At the LC-ωPBE-D3(BJ)/SMD//B3LYP-D4 with no outer waters level, the aqueous conversion of [Ga(NO2)(H2O)5]²⁺ (octahedral, singlet, ligand bound by 1 O) to [Ga(NO2)(H2O)4]²⁺ (capped octahedral, singlet, ligand bound by 1 N and 2 O) (balanced by liquid water; ligand, in any protonation state: nitrite) (remark: not checked against measurements) shows a standard Gibbs energy change at 25 °C of 6.4 kJ/mol.
At the ωB97M-V//r²SCAN+rVV10 level, MoOCl4 adsorbed on α-cristobalite SiO₂(101) surface with 4.9 Si-H groups per nm² (1.63 nm² cell) (remark: not checked against measurements) shows a molecular adsorption energy (negative if bound) of -0.55 eV.
According to DFT-PBEsol, D1a Ni₄W (r2SCAN structure) has a ballistic conductance per area (across the (001) plane) of 0.749 ×10¹⁵ S/m², a ballistic conductance per area (across the (100) plane) of 0.562 ×10¹⁵ S/m², a ballistic conductance per area (across the (110) plane) of 0.565 ×10¹⁵ S/m², a ballistic conductance per area (across the (101) plane) of 0.700 ×10¹⁵ S/m² and a ballistic conductance per area (across the (111) plane) of 0.677 ×10¹⁵ S/m².
According to RPBE//r²SCAN+rVV10, the reaction GeH4(g) + Cl* → H* + GeH3Cl(g) (exchange with a surface group; the two bonds swap partners) at a surface Si atom on Cl-terminated Si₀.₇₅Ge₀.₂₅(001)-(2×1) at the in-plane lattice parameter of Si (−1.0% strain) (2.36 nm² cell) (remark: not checked against measurements; one random arrangement of the alloy) has an activation barrier (from the adsorbed state) of 2.04 eV, a transition-state energy (relative to the separated reactants) of 2.15 eV, a reverse barrier (from the adsorbed products) of 1.14 eV and an overall barrier (largest rise from any state to a later one, desorption included) of 2.15 eV.
At the rev-vdW-DF2//r²SCAN+rVV10 level, the reaction BH3(g) + H* → BH2* + H2(g) (exchange with a surface group; the two bonds swap partners) at a surface Si atom on H-terminated Si(001)-(2×1) (2.36 nm² cell) (remark: not checked against measurements; other bonds change too) shows a reaction energy (from the separated reactants to the separated products) of -0.24 eV.
According to r²SCAN+rVV10, adsorbed SiH₂ on clean RuAl(110) (coverage 1.00 per nm², intact) (remark: at best metastable, as a reacted form is lower in r2SCAN+rVV10) has a shortest bond from adsorbate Si to surface Ru of 2.39 Å and a largest change in Si-H bond length on adsorption of -0.022 Å.
At the DFT-r2SCAN level, a germanium dangling bond back-bonded to three oxygen atoms near the interface of GeO₂ with Ge(111) (5.9 Å into the amorphous GeO2 from interface 2, total charge 0, reaction: Ge• + H2 → Ge-H + H) (remark: one path at one site in one model; only H's modes are counted; not checked against measurements) shows a zero-point correction to the forward barrier (with hydrogen) of -0.084 eV, a zero-point correction to the forward barrier (with deuterium) of -0.059 eV, a zero-point correction to the reverse barrier (with hydrogen) of -0.033 eV, a zero-point correction to the reverse barrier (with deuterium) of -0.023 eV, a zero-point correction to the reaction energy (with hydrogen) of -0.051 eV and a zero-point correction to the reaction energy (with deuterium) of -0.036 eV.
According to DFT-PBEsol, Dy-substituted AlN in the layered hexagonal phase, kept flat, with Dy at 8.33% cation-site occupancy (stress-free, one quasi-random Al44Dy4N48 cell) (remark: not checked against measurements) has a lattice constant a of 3.360 Å and a lattice constant c of 4.245 Å.
According to DFT-HSE06, a palladium-for-hafnium substitution (PdHf) in monoclinic hafnium(IV) oxide (with the pure elements as reservoirs) (remark: a hybrid suits this metal reservoir poorly; not checked against measurements) has a formation energy with Fermi level at valence band top (charge -4) of 25.59 eV.
According to PBEsol + Boltzmann transport with a constant mean free path, hexagonal HfRuSi (P-62m) (r2SCAN structure) (remark: the same calculation in r2SCAN missed its lab check; so anisotropic that a polycrystal's value can lie far from the mean) has an ordinary weak-field Hall coefficient at 295 K (negative if electron-like) (field along a) of -3.41 ×10⁻¹⁰ m³/C, an ordinary weak-field Hall coefficient at 295 K (negative if electron-like) (field along c) of -4.46 ×10⁻¹⁰ m³/C and an ordinary weak-field Hall coefficient at 295 K (negative if electron-like) (averaged over directions) of -3.76 ×10⁻¹⁰ m³/C.
According to CCSD(T)//PBE0-D3(BJ), the gas-phase reaction HfCl3(NiPr2) → HfHCl3 + iPrN=CMe2 (remark: not checked against measurements; the saddle lies below the separated products) has an activation enthalpy at 298 K (one step) of 174.0 kJ/mol.
According to PBEsol ΔSCF on r²SCAN+rVV10 geometries, a surface Ti atom (bonded to 6 Si, and to O of the adsorbate; level with the adsorbate-free surface's top heavy atom) beside adsorbed atomic O on bare C54-phase TiSi₂(001) (coverage 0.64 per nm²) (remark: its lab check passed, but had no case like this; the thin slab distorts; the surface is metastable, as it has a lower form) has a core-level Ti 2p3/2 binding-energy shift (relative to the substrate's own line) of 0.72 eV.
At the DFT-PBEsol level, Sr₃Zr₂O₇ in the Ruddlesden-Popper structure (stress-free, space group Cmc21, the ideal Ruddlesden-Popper cell's axes a ≤ b) shows a lattice constant a of 4.103 Å, a lattice constant b of 4.103 Å, a lattice constant c of 20.772 Å and a volume per formula unit of 174.84 Å³.
According to ωB97M-V//ωB97X-D3(BJ), the gas-phase ion-pair formation e⁻ + Rh(allyl)(CO) → Rh(allyl)⁻ + CO⁺ + e⁻ (remark: not checked against measurements) has a thermochemical threshold energy at 0 K of 15.92 eV.
According to PBEsol ΔSCF on r²SCAN+rVV10 geometries, an N atom (in NH2; bonded to 2 H, and to 2 Ru of the surface) of reacted NH (turned into NH2 (with H from the slab, on Ru)) on Ru(0001) with 1 ML of H in fcc sites (coverage 0.99 per nm²) (remark: other products may be lower) has a core-level N 1s binding energy (from the Fermi level, calibrated to one measured line) of 398.29 eV.
At the DFT-r2SCAN level, interstitial Ir in β-Si3N4 (P63/m) (net spin 2 μB at charge +1 and 1 μB at charge 0) (remark: such values missed their lab check) shows an emission width at 0 K (electron capture at charge +1) of 0.40 eV and an emission width at 0 K (hole capture at charge 0) of 0.47 eV.
At the LDA on rescaled PBEsol geometries level, the step edge parallel to [011] between (100) terraces of cubic elemental rhodium (Fm-3m) (unreconstructed, one layer high, from the vicinal (3 -1 1) surface with terraces 4.0 Å wide) (remark: the same calculation in r2SCAN+rVV10 missed its lab check) shows a step formation energy per period of 268 meV and a step formation energy per length of 101.0 meV/Å.
According to DFT-HSE06, a Si dangling bond (backed by three Si, a centre of the Pb family) near the interface of SiO2 on Si(110) (model 2) (1.2 Å into the Si from interface 1) (remark: one site in one model; this method failed its lab check) has a vertical level above valence band of Si (charge 0 to -1) of 1.31 eV, a relaxation energy after the vertical transition (charge 0 to -1) of 0.32 eV, a vertical level above valence band of Si (charge -1 to 0) of 0.60 eV, a relaxation energy after the vertical transition (charge -1 to 0) of 0.39 eV and a mass-weighted displacement ΔQ between the charge states (0/-1) of 2.6 amu^½ Å.
At the ωB97X-D3(BJ) level, gaseous HNCO (name: isocyanic acid) shows a zero-point energy of 0.585 eV.
According to ωB97X-D3(BJ), gaseous SnF4(AsH3)⁺ (doublet, in loosely held pieces, cation of: (arsine)tetrafluorotin) has a Hirshfeld charge on the Sn atom of 1.03 e, a least positive Hirshfeld charge on one F atom of -0.23 e, a most positive Hirshfeld charge on one F atom of -0.22 e, a Hirshfeld spin population on the Sn atom of 0.01, a lowest Hirshfeld spin population on one F atom of 0.00 and a highest Hirshfeld spin population on one F atom of 0.05.
According to r²SCAN+rVV10, the reaction Ge-S + H2O → Ge-OH + H-S of one molecule with one Ge-S bond in amorphous GeS2 (at one 2.15 Å bond picked for a low transition state, with the attacked Ge bonded to 3 S, and the leaving S to 2 Ge at an angle of 105° to the bond, at the transition state) (remark: a learned potential made the glass; the attacked bond doesn't fully break) has an imaginary wavenumber with the rest of the glass held still of 1091 cm-1, a distance from the attacked Ge to the leaving S of 2.31 Å, a distance from the attacked Ge to the molecule's O of 1.84 Å, a distance from the molecule's O to the transferred H of 1.40 Å and a distance from the leaving S to the transferred H of 1.55 Å.
According to DFT-HSE06, a defect pair of a silicon-for-zinc substitution and a zinc monovacancy (SiZn–VZn) in zinc monoxide (in its lowest form at each charge) (remark: not checked against measurements) has a relaxation volume (charge +2, Fermi level at the valence band top) of 4.3 Å³, a relaxation volume (charge +2, Fermi level at the conduction band bottom) of 9.5 Å³, a slope of the formation energy with tensile biaxial strain in the (001) plane (charge +2, Fermi level at the valence band top) of -16 meV/%, a slope of the formation energy with tensile strain under uniaxial stress along [100] (charge +2, Fermi level at the valence band top, minimum over orientations) of -13 meV/% and a slope of the formation energy with tensile strain under uniaxial stress along [100] (charge +2, Fermi level at the valence band top, maximum over orientations) of 0 meV/%.
According to DFT-r2SCAN, a Ga atom (bonded to 4 O; 3.14 Å from the defect) at an O vacancy holding one H (charge +1; as H on metal; the missing O was bonded to 3 Ga; nearest metals Ga at 1.8 Å, Ga at 2.3 Å, Ga at 2.8 Å, Ga at 3.0 Å and Ga at 3.1 Å) in amorphous In-Ga-Zn oxide (In:Ga:Zn = 1:4:1) (remark: not checked against measurements; a learned potential made the glass; without the cell's charged background, about 0.2 eV higher per unit of positive charge; with the core hole its sign may differ) has an initial-state Ga 1s binding-energy shift (relative to its element's mean in the defect-free film) of -0.25 eV and an initial-state Ga 1s binding-energy shift (relative to the same atom without the defect) of 0.02 eV.
At the PBE0-D3(BJ) level, the gas-phase reaction AlH2(N(CH3)2) → AlH3 + CH3NCH2 (remark: the same calculation in ωB97M-V missed its lab check) shows a reaction enthalpy at 298 K of 200.8 kJ/mol and a reaction entropy at 298 K and 1 bar of 155 J/(mol K).
At the r²SCAN-D4/SMD//B3LYP-D4 with no outer waters level, the aqueous conversion of [In(CH2N5)(CH3N5)(OH)(H2O)3]⁺ (octahedral, singlet, ligand bound by 2 ring N, protonated at ring N) to [In(CH3N5)2(OH)2(H2O)2]⁺ (octahedral, singlet, ligand bound by 2 ring N, protonated at ring N ×2) (balanced by liquid water; ligand, in any protonation state: 5-aminotetrazolate) (remark: not checked against measurements) shows a standard Gibbs energy change at 25 °C of -5.8 kJ/mol.
According to LC-ωPBE-D3(BJ)/SMD//B3LYP-D4 with no outer waters and a literature proton hydration energy, the aqueous equilibrium [GeCl3(OH)2]⁻ + Cl⁻ + H⁺ ⇌ [GeCl4(OH)(H2O)]⁻ (remark: not checked against measurements, and ωB97M-V/SMD's mean absolute error on binding constants is 8.1 log units) has a log10 of the equilibrium constant at 25 °C of -1.0.
According to CCSD(T)//ωB97X-D3(BJ), gaseous SbCl2(OMe) (name: dichloro(methoxo)antimony) (remark: not checked against measurements) has a vertical ionization energy of 10.54 eV, an adiabatic ionization energy of 10.03 eV, an adiabatic electron affinity of 1.40 eV and an anion vertical detachment energy of 3.18 eV.
According to HSE06 on r²SCAN geometries, the intrinsic-type stacking fault on the (111) plane of cubic gallium(III) antimonide (F-43m) (under 2% tensile biaxial strain in the plane, repeated every 49 Å) (remark: not checked against measurements; the cell has little or no gap; a shift away from the gap comes only from the repetition) has a computed band gap narrowing of -0.008 eV, a valence band edge relative to the perfect crystal's of -0.002 eV and a conduction band edge relative to the perfect crystal's of 0.006 eV.
At the LAK on r²SCAN geometries level, a Ga atom (neighbours O at 1.83, 1.85 and 1.89 Å; H at 2.00 Å; nearest metal Ga at 3.06 Å; 1.64 Å from the defect) at an O vacancy holding one H (charge 0; as H on metal; the missing O was bonded to 3 Ga; nearest metals Ga at 1.6 Å, Ga at 2.1 Å, Ga at 2.1 Å, Zn at 3.4 Å and Ga at 3.5 Å) in a-GaZnO (Ga:Zn = 2:1) (remark: a learned potential made the glass; this form is never the stable one in HSE06) shows a net s spin on the atom (in its PAW sphere) of 0.054 electrons, a net p spin on the atom (in its PAW sphere) of 0.058 electrons and a net d spin on the atom (in its PAW sphere) of 0.008 electrons.
At the r²SCAN+rVV10 level, α-PbO₂-type TiO₂ with 2 Sc and 2 Ta both substituting for Ti per 8 formula units (lowest arrangement found, stress-free, space group P-1) (remark: not checked against measurements; the α-PbO2-type cell's phonons weren't tested) shows a shortest lattice constant of 4.659 Å, a middle lattice constant of 4.999 Å, a longest lattice constant of 5.584 Å, a volume per formula unit of 32.51 Å³ and a largest displacement from an ideal site of 0.21 Å.
At the optB88-vdW//rev-vdW-DF2 level, the reaction 2 Ru(dmbd)(CO)3(g) + 3 SiH2I2(g) → Ru2Si3(s) + 6 C2H2(g) + 6 CO(g) + 7 H2(g) + 3 I2(g) (dmbd: 2,3-dimethylbutadiene) (remark: this method missed its lab check, putting depositions too far uphill) shows an electronic reaction energy of 21.49 eV, a reaction free energy with each gas at 1 bar (200 °C) of 8.55 eV, a reaction free energy with each gas at 1 bar (300 °C) of 6.24 eV and a reaction free energy with each gas at 1 bar (400 °C) of 3.92 eV.
According to one-shot HSE06 on r²SCAN+rVV10 orbitals and geometries, a slab model of the orthorhombic Pca21 ZrO₂ (100) surface (free-standing, 6 cation layers) (polar axis c, with 2 H2O taken up on each face per 26 Å² cell) (remark: the same calculation in r2SCAN+rVV10 missed its lab check) has a surface energy (mean of both faces, relative to the crystal and free H2O at 0 K) of -0.01 J/m² and an energy change from the bare film (per H2O taken up, negative if favorable) of -1.109 eV.